Q: What does r2SCAN+rVV10 give for Ti2Se3Te (space group P-6m2)?
A: The formation energy from the elements is -1.04 eV/atom.

Q: What does hybrid DFT (HSE06) give for Zr3IrCu2Zn3 (space group P-62m)?
A: The formation energy from the elements is -0.35 eV/atom.

Task: estimate the PET-OMat-S (machine-learned potential) result for CdSiSb2 (space group I-42d).
Answer: formation energy from the elements 0.08 eV/atom

Q: What does PET-OMat-S (machine-learned potential) give for MoZnAl2 (space group I-4m2)?
A: The formation energy from the elements is -0.24 eV/atom.

Q: What does PET-OMat-S (machine-learned potential) give for EuSnSeTe (space group R-3m)?
A: The formation energy from the elements is -1.09 eV/atom.

Task: estimate the HSE06+D3(BJ) result for Sb4Se4TeS (space group P2/m).
Answer: formation energy from the elements -0.22 eV/atom

Experimentally, NiSi (Pnma) has a formation enthalpy of -89.6 kJ/mol, or -0.464 eV/atom (298 K).
Q: What does MACE-MPA-0 (machine-learned potential) give for NiSi (space group Immm) (remark: doubtful: it relaxed to a cell whose proportions differ from the given one's by over 8%)?
A: The formation energy from the elements is -0.40 eV/atom.

Task: estimate the DFT-LDA result for Mg4Mn4Si3Ge (space group I4mm) (remark: not the ground state).
Answer: formation energy from the elements -0.23 eV/atom

Task: estimate the PET-MAD-S 1.6 (machine-learned potential) result for Na3TaSe2Po2 (space group Fmm2).
Answer: formation energy from the elements -0.86 eV/atom

Task: estimate the SCAN result for HPbSeBr (space group C2/m) (remark: doubtful: it includes the strain energy of another functional's geometry).
Answer: formation energy from the elements -0.55 eV/atom

Task: estimate the RPA@r2SCAN result for LiTiNO (space group Pmmn).
Answer: formation energy from the elements -2.13 eV/atom

Q: What does DFT (PBEsol) give for Hg6SSeTe4 (space group P3m1)?
A: The formation energy from the elements is -0.14 eV/atom.

Task: estimate the hybrid DFT (HSE06) result for BaPtNiAs2 (space group I-4m2).
Answer: formation energy from the elements -0.75 eV/atom

Q: What does hybrid DFT (HSE06) give for KZnSH (space group R-3m)?
A: The formation energy from the elements is -0.73 eV/atom.

Task: estimate the DFT (r2SCAN) result for B19 VPt.
Answer: formation energy from the elements -0.60 eV/atom

Task: estimate the r2SCAN+D4 result for In2Al5P3As4 (space group R3m) (remark: doubtful: it includes the strain energy of another functional's geometry).
Answer: formation energy from the elements -0.55 eV/atom